Calculated properties

We ran r²SCAN on a FeAlO4(20-1) slab (space group #14) (remark: perhaps lowered by a distortion) and found that its surface energy per unit area is 1.8 J/m^2.